At the r²SCAN level, InP(001) contacted by Tb shows a γ_int of -3.36 J/m2. According to r²SCAN+rVV10 with HSE06 band edges, ZrB12(110)/Ba2TiO4(10-1) (remark: this method failed a lab check: a barrier's change between two metals on one substrate) has an electron barrier height of 1.18 eV and a hole barrier height of 4.58 eV. At the r²SCAN level, germanium sitting on gallium or indium sites where the In0.5Ga0.5P layer meets the underlying GaAs(001) (at a coverage of 1.56 × 10¹⁴ atoms cm⁻²) shows a bulk-to-interface segregation energy ΔE_seg (GaAs bulk reference) of -0.05 eV, a bulk-to-interface segregation energy ΔE_seg (In0.5Ga0.5P bulk reference) of -0.10 eV and a solute energy within In0.5Ga0.5P referenced to that within GaAs of 0.05 eV. At the r²SCAN with HSE06 band edges level, Si(110) contacted by ScPt3 (remark: this method failed its lab check) shows an electron barrier height of 0.59 eV and a hole barrier height of 0.53 eV.